PdSe$_{2}$ (palladium diselenide) in Pbca, No. 61, As atom occupying a Se lattice site (AsSe), on 1 of 16 sublattice sites by r2SCAN meta-GGA (remark: doubtful: it includes the strain energy of another functional's geometry) → substitution energy E$_{sub}$ -0.30 eV
chalcopyrite-type zinc tin antimonide, S atom occupying a Sb lattice site (SSb), on 1 of 16 sublattice sites by DFT (PBEsol) (remark: doubtful) → substitution energy E$_{sub}$ -0.40 eV
Ir2SbAsS2 in P21, Te substituting for Sb, 1 in 4 by AM05 (remark: doubtful: it includes the strain energy of another functional's geometry) → substitution energy E$_{sub}$ 1.08 eV
InGa$_{3}$Se$_{3}$S in P3m1, No. 156, As atom occupying a Se lattice site (AsSe) (site 1 of 3), on 1 of 12 sublattice sites by PBE+D3(BJ) → substitution energy E$_{sub}$ 1.43 eV
TlScS$_{2}$ in P6$_{3}$/mmc, No. 194, Sn atom occupying a Sc lattice site (SnSc), doped at 1 in 8, biaxially strained by +1% in the (0001) plane by DFT (PBEsol) → substitution energy E$_{sub}$ 4.18 eV
GeSi$_{5}$ in Cm, No. 8, P atom occupying a Si lattice site (PSi) (site 1 of 10), on 1 of 30 sublattice sites by PET-MAD-S 1.6 (machine-learned potential) → substitution energy E$_{sub}$ -0.18 eV
PbSiGe$_{2}$ in R3m, No. 160, Sb atom occupying a Ge lattice site (SbGe) (next to 1 Pb and 3 Si), on 1 of 14 sublattice sites by PET-OMat-S (machine-learned potential) → substitution energy E$_{sub}$ 0.17 eV
InAlO3 in R32, Cd substituting for In, 1 in 8 by DFT (PBEsol) → substitution energy E$_{sub}$ 2.86 eV
ordered W$_{0.5}$Mo$_{0.5}$Te$_{2}$ in P$\bar{6}$m2, No. 187, Fe atom occupying a Mo lattice site (FeMo), on 1 of 4 sublattice sites by rev-vdW-DF2 → substitution energy E$_{sub}$ 1.49 eV
LaPd$_{2}$In in P6$_{3}$/mmc, No. 194, Lu atom occupying a La lattice site (LuLa), on 1 of 8 sublattice sites by DFT-LDA (remark: doubtful: it includes the strain energy of another functional's geometry) → substitution energy E$_{sub}$ 0.02 eV
tetragonal tin monoxide, Ga atom occupying a Sn lattice site (GaSn), on 1 of 16 sublattice sites by PBE+D3(BJ) → substitution energy E$_{sub}$ 0.59 eV
α-ThSi2-type strontium disilicide, La atom occupying a Sr lattice site (LaSr), on 1 of 10 sublattice sites by PET-MAD-S 1.6 (machine-learned potential) → substitution energy E$_{sub}$ -0.90 eV
NiCuAl in P3m1, No. 156, Pt atom occupying a Ni lattice site (PtNi), on 1 of 9 sublattice sites by r2SCAN+rVV10 (remark: doubtful: it includes the strain energy of another functional's geometry) → substitution energy E$_{sub}$ -0.89 eV
ordered Hf$_{0.5}$Ti$_{0.5}$Si$_{2}$ in F222, No. 22, Ta atom occupying a Hf lattice site (TaHf), on 1 of 6 sublattice sites by DFT (PBEsol) → substitution energy E$_{sub}$ -0.09 eV
TiTaCN in R3m, No. 160, S atom occupying a C lattice site (SC), on 1 of 7 sublattice sites by DFT (PBEsol) → substitution energy E$_{sub}$ 1.27 eV
Sc$_{5}$InN$_{6}$ in P$\bar{3}$m1, No. 164, C atom occupying a N lattice site (CN) (site 3 of 3), on 1 of 18 sublattice sites by DFT (PBEsol) → substitution energy E$_{sub}$ 4.12 eV
ordered Mg$_{0.125}$Zn$_{0.875}$O in P3m1, No. 156, F atom occupying an O lattice site (FO) (site 7 of 8), on 1 of 24 sublattice sites by DFT (PBEsol) → substitution energy E$_{sub}$ 0.24 eV
CdHg$_{3}$Se$_{2}$Te$_{2}$ in Cmm2, No. 35, Bi atom occupying a Te lattice site (BiTe), on 1 of 8 sublattice sites by DFT-LDA (remark: doubtful: it includes the strain energy of another functional's geometry) → substitution energy E$_{sub}$ 1.17 eV
MnAl$_{2}$Te$_{4}$ in Fmm2, No. 42, Cr atom occupying a Mn lattice site (CrMn), on 1 of 4 sublattice sites by DFT (PBEsol) → substitution energy E$_{sub}$ 0.78 eV
W$_{2}$MoSi$_{6}$ in C2/m, No. 12, As atom occupying a Si lattice site (AsSi) (next to 3 Mo, 5 Si and 2 W), on 1 of 18 sublattice sites by LAK (remark: doubtful: it includes the strain energy of another functional's geometry) → substitution energy E$_{sub}$ 1.29 eV
WZrSeTe$_{3}$ in P3m1, No. 156, Nb atom occupying a Zr lattice site (NbZr), on 1 of 4 sublattice sites by PET-MAD-S 1.6 (machine-learned potential) (remark: doubtful: it includes the strain energy of another functional's geometry) → substitution energy E$_{sub}$ 1.25 eV
Mo$_{2}$SSe$_{2}$Te in P3m1, No. 156, Sb atom occupying a Se lattice site (SbSe) (site 1 of 2), on 1 of 8 sublattice sites by MACE-MPA-0 (machine-learned potential) (remark: doubtful: it includes the strain energy of another functional's geometry) → substitution energy E$_{sub}$ 1.78 eV
CaCuP in P6$_{3}$/mmc, No. 194, Pb atom occupying a Cu lattice site (PbCu), on 1 of 8 sublattice sites by DFT-LDA (remark: doubtful: it includes the strain energy of another functional's geometry) → substitution energy E$_{sub}$ 2.48 eV
MgHfSi$_{2}$O$_{7}$ in C2, No. 5, Au atom occupying a Mg lattice site (AuMg), on 1 of 4 sublattice sites by r2SCAN meta-GGA (remark: doubtful: it includes the strain energy of another functional's geometry) → substitution energy E$_{sub}$ 7.51 eV
MoW$_{2}$N$_{3}$ in R32, No. 155, Cl atom occupying a N lattice site (ClN), on 1 of 12 sublattice sites by r2SCAN meta-GGA → substitution energy E$_{sub}$ 4.48 eV
GdO in F-43m, Zr substituting for Gd, 1 in 16 by DFT (PBEsol) → substitution energy E$_{sub}$ 0.72 eV
WMoS3Se in P3m1, Fe substituting for Mo, 1 in 4 by PET-OMat-S (machine-learned potential) (remark: doubtful: it includes the strain energy of another functional's geometry) → substitution energy E$_{sub}$ 2.53 eV
rutile TiO2 in P42/mnm, Bi substituting for Ti, 1 in 8 by PET-OMat-S (machine-learned potential) → substitution energy E$_{sub}$ 6.82 eV
In$_{2}$Ga$_{5}$P$_{5}$As$_{2}$ in Cm, No. 8, S atom occupying an As lattice site (SAs) (site 2 of 2), on 1 of 6 sublattice sites by r2SCAN+D3(BJ)-ATM (remark: doubtful: it includes the strain energy of another functional's geometry) → substitution energy E$_{sub}$ 0.51 eV
TiW$_{7}$ in P2/m, No. 10, Zr atom occupying a Ti lattice site (ZrTi), on 1 of 4 sublattice sites by PET-MAD-S 1.6 (machine-learned potential) → substitution energy E$_{sub}$ 0.84 eV
Ag$_{3}$As (silver arsenide) in P6$_{3}$cm, No. 185, Ge atom occupying an As lattice site (GeAs), on 1 of 6 sublattice sites by PET-OMat-S (machine-learned potential) → substitution energy E$_{sub}$ -0.02 eV
ZrSiTe (zirconium silicon telluride) in P4/nmm, No. 129, P atom occupying a Te lattice site (PTe), on 1 of 16 sublattice sites by r2SCAN+rVV10 (remark: doubtful: it includes the strain energy of another functional's geometry) → substitution energy E$_{sub}$ 0.74 eV